Relaxed structures from a DFT study of Be on Al's site at the Al core of the 30° Shockley partial in AlSb (F-43m)

They can include metastable forms and reference structures, such as a clean host or a free molecule. Learned potentials proposed many of the starting structures, and made any amorphous part.

The defect in the dipole's cell (Al287BeSb288, charge +1), relaxed in r2SCAN:
576
Lattice="23.3494 -21.4254 1.0394 22.1577 21.4254 -0.9375 0 0 17.4789" pbc="T T T"
Sb 13.61 10.25 -0.394
Al 16.151 11.133 -0.261
Al 31.296 11.134 -0.321
Sb 18.729 6.688 -0.205
Sb 26.311 6.672 -0.166
Al 21.257 7.568 -0.168
Al 28.823 7.563 -0.226
Sb 21.227 10.242 -0.188
Sb 28.789 10.232 -0.235
Al 23.751 11.127 -0.181
Sb 16.178 13.817 -0.239
Al 18.717 14.702 -0.16
Al 26.27 14.692 -0.179
Sb 23.874 3.109 -0.076
Al 18.801 4.016 -0.129
Al 26.385 4 -0.101
Sb 23.752 13.802 -0.148
Sb 18.781 17.38 -0.072
Sb 26.295 17.367 -0.1
Al 21.322 18.285 -0.043
Sb 14.12 -0.486 0.142
Sb 21.503 -0.447 0.075
Al 24.018 0.438 0.066
Al 16.575 0.46 0.057
Al 21.652 -3.118 0.194
Al 14.143 -3.167 0.303
Al 29.286 -3.113 0.275
Sb 31.911 -7.562 0.429
Sb 34.462 -3.914 0.425
Al 11.684 -6.865 0.501
Al 34.44 -6.62 0.531
Sb 11.711 -4.235 0.51
Sb 9.137 -7.635 0.646
Al 6.641 -3.149 0.771
Al 37.019 -3.062 0.866
Sb 6.691 -0.456 0.93
Al 4.241 0.487 1.04
Sb 44.878 -0.459 1.164
Sb 37.155 -0.385 1.214
Al 42.377 0.453 1.225
Sb 4.606 3.143 1.316
Al 7.176 4.011 1.394
Sb 7.236 6.691 1.497
Al 37.58 4.094 1.571
Sb 37.622 6.75 1.638
Be 35.097 0.741 1.733
Al 9.788 7.546 1.707
Sb 12.44 3.074 1.83
Sb 35.12 3.137 1.794
Al 32.595 7.608 1.817
Sb 32.574 10.27 1.841
Al 12.341 11.168 1.767
Sb 14.91 6.684 1.874
Sb 17.427 10.25 1.937
Sb 10.434 -0.667 1.997
Al 14.968 4.006 1.96
Al 30.149 4.019 2.004
Sb 22.525 6.676 2.025
Sb 30.096 6.69 1.952
Al 17.446 7.572 1.965
Al 25.044 7.561 2.016
Sb 25.01 10.234 2
Al 19.96 11.132 1.994
Al 27.528 11.118 1.957
Sb 19.974 13.81 2.027
Sb 27.519 13.789 1.988
Al 22.503 14.7 2.047
Sb 20.078 3.118 2.078
Sb 27.655 3.107 2.088
Al 22.599 4.004 2.094
Sb 22.555 17.376 2.134
Al 25.08 18.283 2.113
Sb 25.329 -0.454 2.246
Sb 33.018 -0.365 2.247
Al 27.846 0.438 2.217
Sb 17.736 -0.447 2.3
Al 12.82 0.447 2.258
Al 20.244 0.45 2.256
Sb 20.401 -18.292 2.382
Al 22.923 -17.384 2.351
Sb 22.994 -14.708 2.438
Sb 22.937 -4.009 2.386
Al 17.88 -3.119 2.41
Al 25.459 -3.125 2.395
Al 17.978 -13.799 2.495
Al 25.523 -13.817 2.451
Sb 17.979 -11.13 2.53
Sb 25.552 -11.138 2.485
Al 28.085 -10.25 2.535
Al 20.497 -10.242 2.483
Sb 20.474 -7.57 2.469
Sb 28.086 -7.568 2.509
Al 22.995 -6.683 2.455
Sb 15.379 -4.029 2.502
Sb 30.602 -3.984 2.495
Al 33.132 -3.038 2.549
Al 15.422 -6.703 2.551
Al 30.622 -6.671 2.59
Al 10.398 -3.281 2.62
Sb 33.164 -11.182 2.696
Al 12.936 -10.284 2.674
Sb 12.922 -7.622 2.711
Sb 35.709 -7.558 2.748
Al 7.872 -6.755 2.842
Sb 7.884 -4.091 2.905
Al 38.255 -6.694 2.97
Sb 38.303 -4.006 3.044
Al 8.157 0.458 2.999
Al 40.865 -3.135 3.153
Sb 3.071 -0.46 3.233
Al 0.579 0.461 3.291
Sb 41.049 -0.453 3.37
Al 38.557 0.495 3.369
Sb 8.5 3.083 3.563
Sb 38.799 3.154 3.724
Al 36.374 7.609 3.847
Al 11.078 3.91 3.947
Al 33.85 4.098 3.941
Sb 11.074 6.614 3.922
Sb 33.855 6.752 3.991
Al 13.609 7.552 4.035
Sb 13.61 10.248 3.977
Al 31.308 11.141 4.038
Al 28.827 7.574 4.139
Sb 28.795 10.244 4.132
Al 16.147 11.142 4.108
Sb 16.166 13.83 4.13
Sb 16.258 3.115 4.185
Sb 31.394 3.14 4.204
Al 18.792 4.004 4.244
Sb 18.723 6.679 4.166
Sb 26.316 6.676 4.199
Al 21.253 7.564 4.203
Sb 21.228 10.24 4.181
Al 23.754 11.128 4.188
Sb 23.764 13.806 4.22
Al 18.708 14.705 4.209
Al 26.286 14.699 4.189
Al 31.594 0.478 4.341
Sb 23.876 3.111 4.288
Al 26.384 4.004 4.262
Sb 18.762 17.384 4.297
Sb 26.338 17.378 4.266
Al 21.301 18.285 4.327
Sb 21.544 -0.451 4.429
Sb 29.1 -0.457 4.436
Al 24.047 0.441 4.412
Sb 24.163 -18.288 4.53
Al 26.701 -17.384 4.548
Al 16.411 0.451 4.452
Al 19.161 -17.382 4.583
Sb 26.779 -14.708 4.64
Al 21.736 -13.813 4.63
Sb 24.265 -7.573 4.648
Sb 19.153 -4.016 4.591
Sb 26.744 -4.015 4.602
Al 21.664 -3.122 4.56
Al 29.275 -3.127 4.644
Sb 13.882 -0.468 4.567
Sb 19.215 -14.706 4.667
Al 29.319 -13.826 4.711
Sb 21.753 -11.137 4.666
Sb 29.356 -11.143 4.734
Al 16.72 -10.254 4.727
Al 24.279 -10.249 4.666
Sb 16.698 -7.584 4.72
Al 19.21 -6.688 4.655
Al 26.795 -6.691 4.678
Al 14.1 -3.138 4.676
Sb 14.212 -11.162 4.824
Sb 31.91 -7.564 4.802
Sb 34.461 -3.929 4.803
Al 31.897 -10.26 4.856
Al 11.625 -6.692 4.878
Al 34.444 -6.637 4.906
Sb 11.591 -3.996 4.892
Sb 9.13 -7.617 5.012
Al 6.707 -3.156 5.136
Al 37.028 -3.135 5.241
Sb 6.97 -0.473 5.24
Al 4.44 0.455 5.37
Sb 44.784 -0.456 5.537
Sb 37.336 -0.457 5.586
Al 42.282 0.461 5.597
Sb 4.637 3.128 5.675
Al 7.195 4.002 5.744
Sb 7.247 6.684 5.854
Al 37.631 4.105 5.953
Sb 37.625 6.76 6.023
Al 35.074 0.724 6.122
Al 9.794 7.545 6.069
Al 12.342 11.166 6.138
Sb 12.401 3.048 6.223
Sb 35.096 3.325 6.174
Sb 14.898 6.665 6.248
Al 32.586 7.611 6.193
Sb 32.57 10.272 6.206
Al 14.947 3.981 6.338
Sb 30.085 6.697 6.322
Al 17.437 7.562 6.334
Sb 17.423 10.243 6.301
Al 27.527 11.114 6.328
Sb 20.084 3.117 6.445
Al 30.125 4.03 6.382
Sb 22.528 6.674 6.393
Al 25.047 7.559 6.384
Sb 25.01 10.231 6.369
Al 19.959 11.128 6.361
Sb 19.976 13.807 6.388
Sb 27.514 13.783 6.363
Al 22.506 14.7 6.409
Sb 27.637 3.11 6.457
Al 22.604 4.002 6.462
Sb 22.561 17.378 6.488
Al 25.086 18.288 6.465
Sb 17.765 -0.453 6.601
Sb 25.291 -0.46 6.62
Sb 32.806 -0.461 6.618
Al 20.265 0.449 6.588
Al 27.793 0.44 6.592
Al 22.908 -17.386 6.723
Sb 20.379 -18.292 6.756
Sb 22.983 -14.71 6.808
Al 25.512 -13.815 6.823
Sb 20.47 -7.57 6.845
Al 22.991 -6.686 6.828
Sb 15.381 -4.036 6.843
Sb 22.93 -4.013 6.76
Al 17.882 -3.124 6.763
Al 25.451 -3.13 6.766
Al 12.67 0.43 6.811
Al 17.983 -13.793 6.87
Sb 17.978 -11.126 6.907
Sb 25.544 -11.139 6.855
Al 28.079 -10.258 6.908
Al 20.497 -10.242 6.857
Sb 28.075 -7.578 6.88
Al 15.427 -6.709 6.905
Sb 30.575 -4.008 6.872
Al 33.119 -3.127 6.947
Al 12.935 -10.289 7.007
Sb 12.924 -7.629 7.004
Al 30.61 -6.692 6.965
Sb 33.165 -11.183 7.064
Sb 35.709 -7.561 7.126
Al 7.867 -6.766 7.221
Al 10.374 -3.277 7.195
Sb 7.864 -4.106 7.311
Al 38.252 -6.694 7.352
Sb 38.295 -4.005 7.45
Al 40.859 -3.135 7.533
Sb 3.106 -0.451 7.518
Al 0.604 0.462 7.594
Al 8.002 0.485 7.554
Sb 10.371 -0.661 7.811
Sb 41.015 -0.452 7.778
Al 38.513 0.491 7.899
Sb 8.463 3.113 7.954
Sb 38.783 3.156 8.13
Al 36.363 7.633 8.232
Al 11.056 3.925 8.329
Sb 11.064 6.625 8.295
Sb 13.611 10.248 8.347
Al 33.824 4.114 8.414
Sb 33.843 6.769 8.372
Al 13.604 7.553 8.405
Al 31.297 11.132 8.406
Sb 18.73 6.687 8.533
Al 28.82 7.564 8.519
Sb 21.228 10.241 8.55
Sb 28.789 10.233 8.504
Al 16.151 11.134 8.475
Sb 16.178 13.818 8.496
Sb 16.279 3.115 8.552
Sb 31.369 3.144 8.571
Al 18.803 4.015 8.61
Al 26.38 4 8.643
Sb 26.31 6.671 8.572
Al 21.259 7.567 8.571
Al 23.753 11.126 8.558
Sb 23.752 13.802 8.59
Al 18.719 14.701 8.575
Al 26.271 14.691 8.559
Sb 26.295 17.366 8.638
Sb 23.87 3.107 8.663
Sb 18.784 17.379 8.659
Al 21.324 18.286 8.69
Sb 29.039 -0.464 8.797
Sb 21.501 -0.449 8.808
Al 24.014 0.437 8.793
Al 16.578 0.459 8.796
Al 31.51 0.486 8.761
Sb 24.17 -18.29 8.888
Al 26.709 -17.389 8.903
Al 21.65 -3.12 8.931
Sb 14.122 -0.486 8.882
Al 19.149 -17.385 8.963
Sb 19.211 -14.709 9.042
Sb 26.782 -14.713 8.999
Al 21.732 -13.817 9.003
Sb 21.752 -11.141 9.037
Al 24.277 -10.254 9.038
Sb 24.261 -7.579 9.019
Al 19.198 -6.683 9.027
Sb 19.136 -4.009 8.962
Sb 26.733 -4.021 8.972
Al 14.144 -3.168 9.042
Al 29.259 -3.131 9.023
Al 29.324 -13.839 9.074
Sb 29.357 -11.153 9.102
Al 16.71 -10.245 9.1
Sb 16.682 -7.575 9.094
Al 26.789 -6.697 9.05
Sb 14.191 -11.126 9.197
Al 31.896 -10.266 9.226
Sb 31.906 -7.571 9.176
Al 11.685 -6.866 9.239
Sb 11.712 -4.236 9.248
Sb 34.465 -3.932 9.198
Al 34.44 -6.639 9.282
Sb 9.137 -7.637 9.379
Al 6.641 -3.151 9.509
Al 37.024 -3.065 9.639
Sb 6.691 -0.457 9.665
Al 4.241 0.487 9.772
Sb 44.874 -0.457 9.882
Al 42.373 0.456 9.939
Sb 37.162 -0.394 10.051
Sb 4.607 3.142 10.054
Al 7.176 4.01 10.133
Sb 7.236 6.689 10.237
Al 37.574 4.096 10.351
Sb 37.62 6.753 10.393
Al 9.788 7.544 10.447
Al 12.343 11.163 10.509
Sb 12.441 3.073 10.569
Sb 35.069 3.269 10.567
Sb 14.911 6.682 10.614
Al 32.574 7.64 10.568
Sb 32.566 10.295 10.579
Sb 10.433 -0.668 10.737
Al 14.969 4.005 10.699
Sb 30.088 6.689 10.697
Al 17.447 7.571 10.704
Sb 17.428 10.249 10.674
Sb 25.012 10.232 10.74
Al 19.961 11.132 10.732
Al 27.529 11.119 10.699
Sb 27.519 13.789 10.727
Sb 20.08 3.118 10.819
Sb 27.646 3.11 10.835
Al 22.601 4.002 10.838
Al 30.144 4.017 10.785
Sb 22.527 6.675 10.766
Al 25.047 7.559 10.759
Sb 19.975 13.81 10.763
Al 22.503 14.701 10.784
Al 25.08 18.283 10.849
Sb 32.731 -0.458 10.932
Sb 22.555 17.377 10.869
Sb 25.289 -0.46 10.99
Sb 17.742 -0.445 11.04
Al 12.82 0.447 10.998
Al 27.788 0.44 10.978
Al 20.252 0.45 10.997
Sb 20.396 -18.294 11.121
Al 22.919 -17.387 11.087
Sb 22.927 -4.014 11.126
Al 17.883 -3.118 11.149
Al 25.447 -3.13 11.138
Sb 22.99 -14.713 11.176
Al 17.975 -13.796 11.241
Al 25.519 -13.823 11.19
Sb 25.544 -11.146 11.225
Al 20.495 -10.243 11.224
Sb 20.47 -7.571 11.209
Sb 28.068 -7.586 11.25
Al 22.99 -6.687 11.196
Sb 15.381 -4.026 11.242
Sb 30.557 -4.019 11.243
Sb 17.977 -11.128 11.272
Al 28.077 -10.264 11.276
Al 15.423 -6.7 11.291
Al 30.6 -6.697 11.335
Al 33.08 -3.089 11.304
Sb 33.164 -11.184 11.437
Al 12.935 -10.279 11.417
Al 10.398 -3.282 11.359
Al 35.047 0.728 11.37
Sb 12.922 -7.618 11.451
Sb 35.715 -7.564 11.495
Al 7.874 -6.759 11.579
Sb 7.884 -4.094 11.643
Al 38.263 -6.702 11.712
Al 8.154 0.457 11.738
Sb 38.323 -4.021 11.793
Al 40.885 -3.141 11.893
Sb 3.071 -0.459 11.964
Al 0.579 0.462 12.017
Sb 41.139 -0.469 12.108
Al 38.648 0.416 12.186
Sb 8.499 3.082 12.303
Sb 38.803 3.111 12.473
Al 36.367 7.622 12.6
Al 11.077 3.909 12.686
Sb 11.074 6.613 12.662
Sb 33.831 6.825 12.745
Sb 13.611 10.245 12.718
Al 33.866 4.188 12.767
Al 13.608 7.55 12.775
Al 16.15 11.136 12.848
Al 31.305 11.146 12.786
Sb 16.259 3.115 12.925
Sb 31.428 3.112 12.944
Sb 18.724 6.68 12.905
Sb 26.318 6.675 12.944
Al 21.254 7.564 12.943
Al 28.829 7.574 12.889
Sb 21.228 10.241 12.92
Sb 28.795 10.245 12.875
Al 23.754 11.129 12.928
Sb 16.172 13.821 12.871
Al 26.285 14.7 12.929
Sb 23.878 3.111 13.035
Al 18.793 4.005 12.984
Al 26.387 4.002 13.016
Sb 23.763 13.807 12.959
Al 18.712 14.699 12.95
Sb 18.771 17.376 13.04
Sb 26.336 17.38 13.006
Al 31.525 0.42 13.144
Al 21.307 18.283 13.067
Sb 29.029 -0.46 13.191
Sb 21.545 -0.45 13.178
Al 24.049 0.442 13.174
Al 16.415 0.452 13.192
Sb 24.163 -18.288 13.266
Al 19.147 -17.389 13.323
Al 26.701 -17.385 13.285
Sb 19.154 -4.013 13.332
Sb 26.729 -4.023 13.344
Al 21.665 -3.121 13.304
Sb 13.883 -0.467 13.307
Sb 19.215 -14.712 13.407
Sb 26.779 -14.709 13.379
Al 21.734 -13.817 13.37
Sb 21.751 -11.14 13.406
Al 24.275 -10.253 13.406
Sb 24.258 -7.578 13.389
Al 19.212 -6.685 13.397
Al 26.787 -6.697 13.421
Al 14.101 -3.136 13.416
Al 29.253 -3.125 13.394
Al 29.319 -13.826 13.451
Sb 29.358 -11.142 13.474
Al 16.722 -10.246 13.469
Sb 16.7 -7.579 13.46
Sb 31.915 -7.561 13.541
Sb 34.482 -3.91 13.538
Sb 14.216 -11.151 13.567
Al 31.898 -10.257 13.596
Al 11.625 -6.689 13.618
Al 34.447 -6.618 13.641
Sb 11.591 -3.993 13.632
Sb 9.129 -7.613 13.754
Al 6.706 -3.158 13.875
Al 37.068 -3.101 13.98
Sb 6.964 -0.474 13.979
Al 35.122 0.723 13.994
Al 4.433 0.455 14.109
Sb 44.822 -0.46 14.28
Al 42.332 0.458 14.342
Sb 37.447 -0.471 14.398
Sb 4.635 3.127 14.414
Al 7.193 4.002 14.483
Sb 7.247 6.685 14.594
Al 37.612 4.093 14.682
Sb 37.634 6.752 14.758
Al 9.794 7.546 14.809
Sb 35.125 3.242 14.887
Al 12.342 11.171 14.876
Sb 12.4 3.048 14.962
Sb 14.898 6.664 14.988
Al 32.581 7.631 14.958
Sb 17.424 10.242 15.043
Sb 32.567 10.288 14.961
Al 14.947 3.981 15.077
Al 30.157 4.011 15.113
Sb 22.528 6.676 15.134
Sb 30.091 6.686 15.065
Al 17.437 7.561 15.074
Al 25.047 7.56 15.126
Sb 25.01 10.232 15.11
Al 19.959 11.128 15.102
Al 27.527 11.116 15.069
Sb 19.977 13.806 15.132
Sb 27.513 13.785 15.104
Sb 20.084 3.119 15.186
Sb 27.656 3.11 15.206
Al 22.603 4.004 15.205
Al 22.505 14.7 15.151
Sb 22.561 17.377 15.232
Al 25.086 18.289 15.208
Sb 17.765 -0.452 15.344
Sb 32.984 -0.38 15.279
Al 20.265 0.451 15.334
Sb 25.304 -0.455 15.386
Al 27.812 0.44 15.377
Sb 20.389 -18.29 15.491
Al 22.912 -17.384 15.461
Sb 22.989 -14.708 15.547
Sb 22.933 -4.01 15.504
Al 17.882 -3.123 15.505
Al 25.453 -3.126 15.513
Al 12.668 0.43 15.55
Al 17.983 -13.792 15.606
Al 25.516 -13.812 15.562
Sb 17.982 -11.124 15.646
Sb 25.548 -11.135 15.594
Al 28.082 -10.251 15.647
Al 20.499 -10.24 15.597
Sb 20.473 -7.568 15.586
Sb 28.083 -7.57 15.618
Al 15.428 -6.705 15.646
Al 22.993 -6.684 15.57
Sb 15.382 -4.033 15.583
Sb 30.594 -3.989 15.601
Al 33.123 -3.04 15.647
Al 12.934 -10.283 15.749
Sb 12.924 -7.623 15.745
Al 30.617 -6.673 15.698
Sb 33.166 -11.182 15.804
Sb 35.71 -7.555 15.861
Al 10.373 -3.277 15.935
Al 7.867 -6.766 15.965
Al 38.258 -6.7 16.092
Sb 7.863 -4.105 16.052
Sb 38.31 -4.019 16.184
Al 40.869 -3.137 16.273
Sb 3.11 -0.451 16.266
Al 0.609 0.462 16.349
Al 7.998 0.484 16.294
Sb 10.369 -0.66 16.55
Sb 41.09 -0.462 16.525
Al 38.605 0.477 16.622
Sb 8.461 3.112 16.693
Sb 38.807 3.151 16.847
Sb 11.064 6.625 17.034
Al 36.367 7.635 16.956
Al 11.055 3.925 17.068
Al 33.891 4.067 17.115
Sb 33.865 6.734 17.103
Al 13.603 7.555 17.144
Sb 16.277 3.116 17.292
Sb 31.417 3.136 17.304
Sb 29.171 -0.442 17.543
Al 31.696 0.479 17.482
Sb 24.171 -18.288 17.629
Al 26.71 -17.387 17.643
Al 19.16 -17.38 17.697
Sb 26.783 -14.71 17.739
Al 21.739 -13.811 17.741
Sb 19.138 -4.008 17.703
Sb 26.756 -4.007 17.711
Sb 19.22 -14.705 17.777
Al 29.326 -13.835 17.814
Sb 21.759 -11.135 17.776
Sb 29.359 -11.149 17.841
Al 16.712 -10.245 17.838
Al 24.283 -10.246 17.777
Sb 16.684 -7.574 17.833
Sb 24.272 -7.57 17.758
Al 19.2 -6.682 17.767
Al 26.801 -6.683 17.788
Sb 14.194 -11.125 17.933
Al 31.898 -10.259 17.964
